Calculated properties

Q: What does r2SCAN meta-GGA give for a (01-1)-oriented surface of Cu2InAlSe3S [P1] (outermost layer Cu, subsurface S, from the bulk band edges)?
A: The ionization potential is 5.35 eV.

Task: estimate the HSE06 hybrid DFT result for the (001) surface of Ag(AsF6)F [Pnma] (ending in 2 F over F, As (out of AsF2), F, 2 F (out of AsF2) and F, from the bulk band edges) (remark: The electron affinity lies outside the usual range, so it may be wrong).
Answer: EA 9.12 eV

Task: estimate the r²SCAN with HSE06 band edges result for a F-for-S substitution (FS) in Cu2B2SeS3 [C2] (4c site at fractional coordinates (0.25, 0.77, 0.31), growth optimized for forming this defect) (remark: further charges may be stable).
Answer: defect formation energy at mid-gap 2.21 eV

Task: estimate the r2SCAN meta-GGA result for Ag and Hg on each other's sites in Ag2HgGeS4 [I-42m] (charge: 0).
Answer: site-exchange energy for two neighboring atoms 0.17 eV

Task: estimate the r²SCAN with HSE06 band edges result for the K vacancy (VK) in K2LiAlH6 [R-3m] (6c position, (x, y, z) = (0, 0, 0.29), μi fixed by equilibrium with the crystal's decomposition products) (remark: further charges may be stable).
Answer: defect formation energy at mid-gap 2.04 eV

Task: estimate the r²SCAN+rVV10 with HSE06 band edges result for Sb vacancy in InSbS [C2/m] (in the growth that favours it most).
Answer: E_form at the VBM (q = +1) 1.79 eV, E_form at the VBM (q = 0) 1.63 eV, E_form at the VBM (q = -1) 2.16 eV, E_form at the VBM (q = -2) 3.87 eV and E_form at the VBM (q = -3) 4.47 eV

Q: What does HSE06 hybrid DFT give for a Be interstitial defect adjacent to a B-for-Ga substitution (Be_i–B_Ga) in wurtzite gallium(III) nitride [P63mc]?
A: The spin magnetic moment in the +2 charge state is 0 μB and the spin magnetic moment in the 0 charge state is 0 μB.

Task: estimate the HSE06 hybrid DFT result for a H interstitial defect (H_i) in ordered Mg0.5Zn0.5Te [P-4m2].
Answer: (1+/1−) level relative to the valence band maximum 1.23 eV and (1+/1−) level's depth below the conduction band minimum 1.31 eV

Q: What does r2SCAN meta-GGA give for a (010)-oriented surface of La5V3O7S6 [Pmmn] (outermost layer O, subsurface La)?
A: The vacuum work function is 3.98 eV.

Task: estimate the HSE06 hybrid DFT result for an As-for-Ge substitution adjacent to an As-for-Ge substitution (AsGe–AsGe) in tetragonal germanium oxide (remark: at or just beyond a band edge in HSE06).
Answer: (0/2−) level relative to the valence band maximum 4.07 eV and (0/2−) level's depth below the conduction band minimum -0.33 eV

Task: estimate the r²SCAN with HSE06 band edges result for N on the F site (NF) in calcium nitride fluoride (Ca2NF) [Fd-3m] (remark: further charges may be stable).
Answer: full width at half maximum of the emission band at room temperature for electron capture at charge -1 0.47 eV

Task: estimate the r²SCAN with HSE06 band edges result for S vacancy in AgZn2InS4 [I-42m] (in the growth that favours it most).
Answer: E_form at the VBM (q = +2) 0.30 eV, E_form at the VBM (q = +1) 1.28 eV, E_form at the VBM (q = 0) 1.86 eV, E_form at the VBM (q = -1) 4.33 eV and E_form at the VBM (q = -2) 6.77 eV

Task: estimate the r²SCAN+U result for a (10-14)-oriented surface of CaNi(CO3)2 [R-3] (outermost layer O, subsurface O and C).
Answer: height of occupied surface states above the valence-band maximum (VBM) 0.30 eV, depth of empty surface states below the conduction band minimum 0.41 eV and direction-averaged surface stress (tensile positive) 1.2 N/m

Q: What does r2SCAN meta-GGA give for the neutral Sn vacancy (VSn) in Be2Sn2As3P [C2] (tin chemical potential at its upper limit) (remark: ends as As on Sn's site beside a vacancy of As)?
A: The formation enthalpy is 2.21 eV.

Q: What does r²SCAN with HSE06 band edges give for a Cu-for-C substitution (CuC) in 4H-silicon carbide (2a site at x = 0, y = 0, z = 0.19, growth conditions giving the lowest defect formation energy) (remark: further charges may be stable)?
A: The E_form at the VBM (q = +3) is 1.67 eV, the E_form at the VBM (q = +2) is 2.90 eV, the E_form at the VBM (q = +1) is 4.26 eV, the E_form at the VBM (q = -1) is 8.82 eV, the E_form at the VBM (q = -2) is 11.91 eV and the E_form at the VBM (q = -3) is 15.76 eV.

Q: What does r2SCAN meta-GGA give for the (10-10) surface of Sc5Sn3 [P63/mcm] (ending in Sn over Sc)?
A: The vacuum work function is 4.50 eV.